Simulation summary

| Compound | Space group | Functional | Result |
|---|---|---|---|
| Pd3Pt4Au2 | P3m1 | DFT-r2SCAN | volume magnetization μ_0M 0.11 T; spin polarisation at the Fermi level -21 % |
| Am(HF)(BF4)2F | P21/m | DFT-r2SCAN | on-site magnetic moment m_Am 5.37 μB |